DFT results

| Formula | Case | Method | Remark | ε$_∞$ (mean) |
|---|---|---|---|---|
| P21/c monoclinic phase of Hf$_{0.5}$Zr$_{0.5}$O$_2$ with Cd dopants at 6.25% of cation sites and charge-neutralizing O vacancies at 3.12% of sites | fully relaxed Hf$_{15}$Zr$_{15}$Cd$_2$O$_{62}$ supercell, one special quasi-random structure | r2SCAN+rVV10 | not checked against measurements | 4.67 |
| Hf$_{0.5}$Zr$_{0.5}$O$_2$:Si (Pca2₁, Si on 6.25% of cation sites) | fully relaxed Hf$_{15}$Zr$_{15}$Si$_2$O$_{64}$ supercell, one special quasi-random structure | r2SCAN+rVV10 | not checked against measurements | 4.77 |
| monoclinic ZrO$_2$ (P21/c) alloyed with Mg and Mo at 3.12% and 3.12% of the metal sites, respectively | fully relaxed Zr$_{30}$MgMoO$_{64}$ supercell, one special quasi-random structure | r2SCAN+rVV10 | not checked against measurements | 4.98 |
| tetragonal (P42/nmc) HfO$_2$ doped with Sc on 6.25% of the cation sites, with compensating vacancies on 1.56% and uncompensated vacancies on 3.12% of the O sites | fully relaxed Hf$_{30}$Sc$_2$O$_{61}$ supercell, one special quasi-random structure | DFT-r2SCAN | not checked against measurements; the tetragonal cell is distorted, and is tetragonal only on average | 4.99 |